With AM05, we obtain for MnCoNi₆ (P4/mmm, tetragonal) (+1.6% equibiaxial strain in (001), other strain components zero) a net magnetization of 1.11 μB per atom.

With GGA-PBE, we obtain for CoCu₂ (I4/mmm, tetragonal) (+2% (110) biaxial strain) a net magnetization of 0.55 μB per atom.

Calculations on CoAg (R-3m) with GGA-PBE yield a net magnetization of 0.87 μB per atom.

With GGA-PBE, we obtain for RbVF₃ (P6₃/mmc, hexagonal) a net magnetization of 0.60 μB per atom.

With HSE06 hybrid DFT, we obtain for Mn₂Co₂N (Cmmm, orthorhombic) a net magnetization of 1.80 μB per atom.

With r2SCAN meta-GGA, we obtain for cubic perovskite KNiF₃ (Pm3̄m, cubic) (-1.5% (001) biaxial strain) a net magnetization of 0.00 μB per atom.

With GGA-PBEsol, we obtain for FePd₃Cu₃Al (P4̄m2, tetragonal) (+2.4% (001) biaxial strain) a net magnetization of 0.46 μB per atom.

Calculations on GdNiSi (P2₁/c, monoclinic) with PBE+U yield a net magnetization of 2.38 μB per atom.

Calculations on HfVSe4 (P-3m1) (+1% biaxial strain in the (0001) plane) with GGA-PBE yield a net magnetization of 0.19 μB per atom.

With r2SCAN meta-GGA, we obtain for K2NaFeF6 (Fm-3m) (on the lattice of Rb2NaFeF6) a net magnetization of 0.50 μB per atom.

With RPBE, we obtain for FeIr3Sn4 (R3) (remark: not the ground state) a net magnetization of 0.19 μB per atom.

With LDA (VWN), we obtain for HfZr₂MoO₈ (P4̄m2, tetragonal) a net magnetization of 0.16 μB per atom.

Calculations on Ga₂MnO₅ (Cmcm, orthorhombic) with r2SCAN meta-GGA yield a net magnetization of 0.38 μB per atom.

With GGA-PBE, we obtain for Mn₂AuZn (P4/mmm, tetragonal) (ε_[110] = +0.75%, uniaxial) (remark: not the ground state) a net magnetization of 1.89 μB per atom.

Experimentally, unstrained PdMnSb (C1b, F-43m) has a saturation moment per atom of 1.32 μB. With WC, we obtain for PdMnSb (I4̄m2, tetragonal) (at the lattice parameters of CuMnSb) a net magnetization of 0.00 μB per atom.

With r2SCAN meta-GGA, we obtain for MnTa (Cmmm, orthorhombic) a net magnetization of 0.49 μB per atom.

Calculations on grattarolaite (Fe₃PO₇) (R3m, rhombohedral) (-2.4% (0001) biaxial strain) with GGA-PBE (remark: not the ground state) yield a net magnetization of 1.36 μB per atom.

Calculations on ReCl₆ (R3̄, rhombohedral) with GGA-PBEsol yield a net magnetization of 0.14 μB per atom.

With GGA-PBE, we obtain for Mn₂PtNi₅ (Pmmm, orthorhombic) (at the lattice parameters of Mn₂CoNi₅) a net magnetization of 1.09 μB per atom.

Calculations on LaBiFe₂O₆ (R32, rhombohedral) with SCAN yield a net magnetization of 0.88 μB per atom.

Calculations on TaVS₅ (Pm, monoclinic) with GGA-PBE yield a net magnetization of 0.03 μB per atom.

Calculations on LaEuP₂O₈ (I4̄m2, tetragonal) (+2% equibiaxial strain in (110), other strain components zero) with GGA-PBEsol yield a net magnetization of 0.50 μB per atom.

With GGA-PBEsol, we obtain for RuAl₃ (Cmmm, orthorhombic) (at the lattice parameters of AgAl₃) a net magnetization of 0.05 μB per atom.

With GGA-PBEsol, we obtain for Sr₂RuNbO₆ (P4/mmm, tetragonal) (+2% strain along [001], no Poisson relaxation) a net magnetization of 0.09 μB per atom.